Ti<sub>2</sub>N (111) with a Ca (001) overlayer; r2SCAN+rVV10; interfacial cleavage energy: 1.33 J/m^2; work of adhesion (capped at twice the metal surface energy): 1.10 J/m^2; angle of contact: 0 °; interfacial distance: 2.50 Å
F-43m ZnTe(110) on P21/m PbTi3O7(100); r2SCAN+rVV10; work of separation (WoS): 0.275 J/m^2; minimum interfacial distance: 1.99 Å; interfacial dipole: 0.791 eV
stack of two Pt<sub>2</sub>TlS<sub>3</sub> monolayers; r2SCAN+rVV10; reversible work of separation per unit interface area: 0.478 J/m^2; tangential stiffness: 38.2 GPa/nm; vdW gap between facing atomic planes: 1.40 Å
Pnma Ir<sub>2</sub>Si (010) on top of Im-3m W (110); r2SCAN+rVV10; work of separation (WoS): 6.20 J/m^2; minimum interfacial distance: 2.54 Å; contact potential difference (CPD): 0.225 eV
P-4m2 HgCdTe<sub>2</sub> (100) [zincblende (110)] on top of I-42d CuInSe<sub>2</sub> (110); r2SCAN+rVV10; work of separation (WoS): 0.345 J/m^2; minimum interfacial distance: 2.74 Å; interfacial dipole: -0.432 eV
P4<sub>2</sub>/nmc ZrO<sub>2</sub> (001) on top of R-3m NaN<sub>3</sub> (01-12); r2SCAN+rVV10; work of separation (WoS): 0.701 J/m^2; minimum interfacial distance: 2.27 Å; interfacial dipole: 1.77 eV
Ia-3 Gd<sub>2</sub>O<sub>3</sub> (110) on top of Pm-3m TlCl (110); r2SCAN+rVV10; work of separation (WoS): 1.11 J/m^2; minimum interfacial distance: 2.55 Å; interfacial dipole: -1.40 eV
stack of two PbBi<sub>2</sub>S<sub>4</sub> monolayers; r2SCAN+rVV10 (remark: this method failed a lab check: work of separation); reversible work of separation per unit interface area: 0.279 J/m^2
Pnma GeSe(100) on P42/mnm MgTa2O6(100); r2SCAN+rVV10; work of separation (WoS): 0.276 J/m^2; minimum interfacial distance: 2.82 Å; interfacial dipole: -0.123 eV
I-4 ZnGa<sub>2</sub>S<sub>4</sub> (100) on top of I4<sub>1</sub>/a SrWO<sub>4</sub> (001); r2SCAN+rVV10; work of separation (WoS): 0.375 J/m^2; minimum interfacial distance: 1.92 Å; interfacial dipole: 1.16 eV
Pnma LaScO<sub>3</sub> (100) on top of Fm-3m Mg<sub>2</sub>Ge (110); r2SCAN+rVV10; work of separation (WoS): 1.06 J/m^2; minimum interfacial distance: 2.00 Å; interfacial dipole: -1.46 eV
R-3 CaSnO<sub>3</sub> (01-12) on top of P-3m1 Pr<sub>2</sub>O<sub>2</sub>S (01-11); r2SCAN+rVV10; work of separation (WoS): 1.17 J/m^2; minimum interfacial distance: 2.09 Å; interfacial dipole: -0.392 eV
Fd-3m MgRh<sub>2</sub>O<sub>4</sub> (100) on top of Pca2<sub>1</sub> PtGeSe (010); r2SCAN+rVV10; work of separation (WoS): 1.50 J/m^2; minimum interfacial distance: 2.11 Å; interfacial dipole: -0.0434 eV
Fm-3m Ag (111) on top of R-3c AlF<sub>3</sub> (10-11), coincidence cell 3; r2SCAN+rVV10 (remark: this method failed a lab check: work of separation); work of separation (WoS): 0.257 J/m^2
P6<sub>3</sub>/mmc TaS<sub>2</sub> (0001) on top of Pm-3m ScF<sub>3</sub> (110); r2SCAN+rVV10 (remark: this method failed a lab check: work of separation); work of separation (WoS): 0.132 J/m^2
P21/c LaTaO4(100) on F-43m GaAs(110); r2SCAN+rVV10; work of separation (WoS): 0.804 J/m^2; minimum interfacial distance: 2.01 Å; interfacial dipole: -1.64 eV